Simulation summary

Nb9WO25(001) (C2, no. 5), terminated by a half-occupied layer of O over Nb, O, a half-occupied layer of O and Nb by r²SCAN+U → work function 3.32 eV
RuAl6(001) (Cmcm, no. 63), terminated by a half-occupied layer of Al over RuAl2 by DFT-r2SCAN → work function 4.43 eV
CaCu5-type LaCo5(10-10), terminated by Co over 2 Co by DFT-r2SCAN → work function 4.83 eV
Bi8Se3 (R-3m), (01-12) surface, ending in Bi over Bi and Se by r²SCAN+rVV10 → work function 4.26 eV